| Compound | System | Theory | Remark | C-H bond distance [Å] | Shortest C–C bond length [Å] | Longest C-C bond distance [Å] | Perpendicular height above the outermost heavy atom of the adsorbate-free substrate [Å] |
|---|---|---|---|---|---|---|---|
| a-SiO₂ (4.1 OH/nm²) | C atom (in C7H8OSi; bonded to H and 2 C; one of 5 alike) of the adsorbed product of the step O-H* + O-SiPh(OMe)2* → (O)2SiPh(OMe)* + MeOH (earlier: SiPh(OMe)3 binds at O-H and loses OMe as MeOH), surface coverage 0.69 nm⁻² | r2SCAN+rVV10 | one small patch, and a learned potential made the glass; the surface is metastable, as it has a lower form; the product may have lower forms | 1.08 | 1.39 | 1.40 | 2.4 |